First-principles data

When an O atom (bonded to 1 In, 1 Ga and 2 Zn; 3.26 Å from the defect) at an O vacancy (charge +2; the missing O was bonded to 3 In; nearest metals In at 2.3 Å, In at 2.4 Å, In at 3.0 Å, Ga at 3.5 Å and In at 3.6 Å) in underdense amorphous InGaZnO₄ of density 5.53 g/cm³ is calculated with LAK on r²SCAN geometries (remark: such values missed their lab check; a learned potential made the glass; includes a lasting rearrangement of the glass), the C_Q(¹⁷O) is -2.00 MHz.